First-principles data

According to DFT (r2SCAN), In2HfTi2Mo4S14 (P21) has a calculated density of 3.83 g/cm^3, an energy relative to the most stable decomposition products of 55 meV per atom, an E_coh of 4.78 eV atom⁻¹ and a D(E_F) of 0.12 per eV per atom.
According to r2SCAN+U, monoclinic MnTiIrO6 (Pc) has a calculated density of 7.09 g/cm^3, an energy relative to the most stable decomposition products of 16 meV per atom and a D(E_F) of 0.22 per eV per atom.
At the r2SCAN+rVV10 level, monoclinic Cu4AlP2 (Cm) shows a calculated density of 5.49 g/cm^3, an energy relative to the most stable decomposition products of 35 meV per atom, an E_coh of 4.13 eV atom⁻¹ and a D(E_F) of 0.23 per eV per atom.
According to DFT (r2SCAN), triclinic CaCoCrWSe6 (P-1) has a calculated density of 6.03 g/cm^3, an energy relative to the most stable decomposition products of 86 meV per atom and an E_coh of 4.20 eV atom⁻¹.
At the DFT (r2SCAN) level, YRhCdSi (Pnma) (no spin) shows a calculated density of 7.34 g/cm^3, an E_coh of 4.61 eV atom⁻¹ and a D(E_F) of 0.354 per eV per atom.
At the r2SCAN+rVV10 level, TaIrSe4 (Pmn21) shows a calculated density of 8.70 g/cm^3 and an E_coh of 5.21 eV atom⁻¹.
According to DFT (r2SCAN), hexagonal KBa5Ni6O18 (P-62m) has a calculated density of 5.71 g/cm^3, an energy relative to the most stable decomposition products of 26 meV per atom, an E_coh of 4.81 eV atom⁻¹ and a D(E_F) of 0.35 per eV per atom.
According to r2SCAN+rVV10, monoclinic NiTeSe5 (P2_1) has a calculated density of 5.56 g/cm^3, an energy relative to the most stable decomposition products of 50 meV per atom, an E_coh of 3.09 eV atom⁻¹ and a D(E_F) of 0.14 per eV per atom.
According to DFT (r2SCAN), orthorhombic TcRu3 (Pmma) has a calculated density of 12.20 g/cm^3, an energy relative to the most stable decomposition products of 27 meV per atom, an E_coh of 6.33 eV atom⁻¹ and a D(E_F) of 0.78 per eV per atom.
According to DFT (r2SCAN), hexagonal Ni2AlSi (P6_3/mmc) has a calculated density of 5.97 g/cm^3, an E_coh of 4.98 eV atom⁻¹ and a D(E_F) of 0.266 per eV per atom.
At the r2SCAN+U level, Ti2V2O7 (C2/m) shows a calculated density of 3.86 g/cm^3 and an energy relative to the most stable decomposition products of 89 meV per atom.
According to r2SCAN+rVV10, rhombohedral Na3PbSe (R-3m) has a calculated density of 4.24 g/cm^3, an energy relative to the most stable decomposition products of 46 meV per atom, an E_coh of 2.65 eV atom⁻¹ and a D(E_F) of 0.01 per eV per atom.
At the r2SCAN+U level, tetragonal Ni2WO5 (P4mm) shows a calculated density of 6.29 g/cm^3, an energy relative to the most stable decomposition products of 254 meV per atom and a D(E_F) of 0.15 per eV per atom.
According to r2SCAN+rVV10, rhombohedral TaSe (R-3m) has a calculated density of 10.27 g/cm^3, an energy relative to the most stable decomposition products of 62 meV per atom, an E_coh of 6.21 eV atom⁻¹ and a D(E_F) of 0.34 per eV per atom.
According to r2SCAN+rVV10, rhombohedral Bi2CdSe4 (R-3m) has a calculated density of 7.38 g/cm^3 and an E_coh of 2.98 eV atom⁻¹.
According to r2SCAN+U, Cr2GeO5 (P-3m1) has a calculated density of 4.88 g/cm^3 and an energy relative to the most stable decomposition products of 234 meV per atom.
According to DFT (r2SCAN), cubic Fe4CoNi3 (Im-3m) has a calculated density of 8.30 g/cm^3, an energy relative to the most stable decomposition products of 113 meV per atom, an E_coh of 4.69 eV atom⁻¹ and a D(E_F) of 1.22 per eV per atom.
At the r2SCAN+rVV10 level, monoclinic Cu2Sn3SiN4 (P2_1) shows a calculated density of 5.15 g/cm^3, an energy relative to the most stable decomposition products of 119 meV per atom, an E_coh of 4.48 eV atom⁻¹ and a D(E_F) of 0.18 per eV per atom.
At the r2SCAN+rVV10 level, triclinic AuSn2SiAs3 (P1) shows a calculated density of 7.10 g/cm^3, an energy relative to the most stable decomposition products of 43 meV per atom, an E_coh of 3.61 eV atom⁻¹ and a D(E_F) of 0.20 per eV per atom.
At the DFT (r2SCAN) level, orthorhombic SrTcO3 (Cmc2_1) shows a calculated density of 6.21 g/cm^3, an energy relative to the most stable decomposition products of 12 meV per atom and an E_coh of 5.73 eV atom⁻¹.
At the r2SCAN+rVV10 level, trigonal HfTiMnNiSi2 (P31m) shows a calculated density of 7.77 g/cm^3, an energy relative to the most stable decomposition products of 67 meV per atom, an E_coh of 5.68 eV atom⁻¹ and a D(E_F) of 0.63 per eV per atom.
According to r2SCAN+rVV10, monoclinic LaHfSbO5 (P2) has a calculated density of 7.29 g/cm^3, an energy relative to the most stable decomposition products of 50 meV per atom and an E_coh of 6.59 eV atom⁻¹.
According to r2SCAN+rVV10, triclinic Cu2PF (P1) has a calculated density of 5.55 g/cm^3, an energy relative to the most stable decomposition products of 72 meV per atom, an E_coh of 4.02 eV atom⁻¹ and a D(E_F) of 0.26 per eV per atom.
According to r2SCAN+U, rhombohedral Ni3CoMnGeO8 (R3m) has a calculated density of 5.74 g/cm^3.
At the r2SCAN+rVV10 level, monoclinic ThZr2Se3S3 (C2/m) shows a calculated density of 5.46 g/cm^3 and an E_coh of 5.72 eV atom⁻¹.
According to r2SCAN+rVV10, trigonal ZnSnO (P3m1) has a calculated density of 6.63 g/cm^3, an energy relative to the most stable decomposition products of 85 meV per atom, an E_coh of 3.69 eV atom⁻¹ and a D(E_F) of 0.15 per eV per atom.
According to DFT (r2SCAN), hexagonal SrIn2 (P6_3/mmc) has a calculated density of 5.90 g/cm^3, an energy relative to the most stable decomposition products of -103 meV per atom, an E_coh of 2.82 eV atom⁻¹ and a D(E_F) of 0.11 per eV per atom.
According to r2SCAN+rVV10, trigonal Y2Zr2O2N2I3F (P-3m1) has a calculated density of 5.79 g/cm^3, an energy relative to the most stable decomposition products of 47 meV per atom and an E_coh of 6.06 eV atom⁻¹.
At the DFT (r2SCAN) level, trigonal Ni9N (P321) shows a calculated density of 8.83 g/cm^3, an energy relative to the most stable decomposition products of 50 meV per atom, an E_coh of 4.62 eV atom⁻¹ and a D(E_F) of 1.02 per eV per atom.
At the DFT (r2SCAN) level, rhombohedral Na2Hg3Ge2 (R-3m) shows a calculated density of 5.77 g/cm^3, an energy relative to the most stable decomposition products of 216 meV per atom and an E_coh of 1.60 eV atom⁻¹.
According to r2SCAN+rVV10, monoclinic CuHfTaTe5 (P2_1/m) has a calculated density of 7.86 g/cm^3, an energy relative to the most stable decomposition products of 20 meV per atom, an E_coh of 4.52 eV atom⁻¹ and a D(E_F) of 0.17 per eV per atom.
According to r2SCAN+rVV10, monoclinic copper(I) iodide (P2_1/m) has a calculated density of 6.01 g/cm^3 and an E_coh of 2.96 eV atom⁻¹. Experiment gives CuI (F-43m) a cohesive energy of 2.66 eV per atom (heats of formation). Experiment gives CuI (cubic, F-43m) a density of 5.67 g/cm³ (298 K).